Ni2MgF6 (P4_2/mnm), temperature: 300 | HSE06 | four-phonon scattering fraction for heat-carrying phonons at room temperature (BTE, HSE06): 6.2 % | mean free path above which phonons carry half of the heat at room temperature (Boltzmann transport, HSE06): 27.8 nm
Fe2NiO4 (P4_122), temperature: 300, grain: 20 | HSE06 | four-phonon scattering fraction for heat-carrying phonons at room temperature (BTE, HSE06): 3.7 % | mean free path above which phonons carry half of the heat at room temperature (Boltzmann transport, HSE06): 219.6 nm
In2GeTe (I-42d), temperature: 300 | HSE06 | four-phonon scattering fraction for heat-carrying phonons at room temperature (BTE, HSE06): 19.1 % | mean free path above which phonons carry half of the heat at room temperature (Boltzmann transport, HSE06): 97.0 nm
VSiO3 (R-3), temperature: 300 | HSE06 | four-phonon scattering fraction for heat-carrying phonons at room temperature (BTE, HSE06): 1.6 % | mean free path above which phonons carry half of the heat at room temperature (Boltzmann transport, HSE06): 76.9 nm
Sr6YMnB6O18 (P-1), temperature: 300 | HSE06 | four-phonon scattering fraction for heat-carrying phonons at room temperature (BTE, HSE06): 11.9 % | mean free path above which phonons carry half of the heat at room temperature (Boltzmann transport, HSE06): 16.8 nm
CrOF (Pmmn), temperature: 300 | HSE06+D3 | four-phonon scattering fraction for heat-carrying phonons at room temperature (BTE, HSE06): 8.0 % | mean free path above which phonons carry half of the heat at room temperature (Boltzmann transport, HSE06): 85.9 nm
PtNiF6 (R-3), temperature: 300 | HSE06 | four-phonon scattering fraction for heat-carrying phonons at room temperature (BTE, HSE06): 8.0 % | mean free path above which phonons carry half of the heat at room temperature (Boltzmann transport, HSE06): 36.4 nm
Hg3SeS2 (Cc), temperature: 300 | HSE06 | four-phonon scattering fraction for heat-carrying phonons at room temperature (BTE, HSE06): 45.0 % | mean free path above which phonons carry half of the heat at room temperature (Boltzmann transport, HSE06): 15.2 nm
GaZrSe (P4/nmm), temperature: 300, grain: 1 | HSE06 | four-phonon scattering fraction for heat-carrying phonons at room temperature (BTE, HSE06): 11.0 % | mean free path above which phonons carry half of the heat at room temperature (Boltzmann transport, HSE06): 19.6 nm
MnCu4Se4 (I-42m), temperature: 300 | HSE06 | four-phonon scattering fraction for heat-carrying phonons at room temperature (BTE, HSE06): 14.8 % | mean free path above which phonons carry half of the heat at room temperature (Boltzmann transport, HSE06): 59.2 nm
wolframite-type MoMnO4 (P2/c), temperature: 300 | HSE06 | four-phonon scattering fraction for heat-carrying phonons at room temperature (BTE, HSE06): 7.6 % | mean free path above which phonons carry half of the heat at room temperature (Boltzmann transport, HSE06): 4.9 nm
haydeeite (Cu3MgO6H6Cl2) | HSE06+D3 | four-phonon scattering fraction for heat-carrying phonons at room temperature (BTE, HSE06): 14.5 % | mean free path above which phonons carry half of the heat at room temperature (Boltzmann transport, HSE06): 32.4 nm | increase in lattice thermal conductivity on isotopic purification at room temperature (HSE06): 2.1 %